(010) orthorhombic CsPbBr$_3$ surface, 6.8 Å film by PBEsol -> CBM depth below vacuum 2.43 eV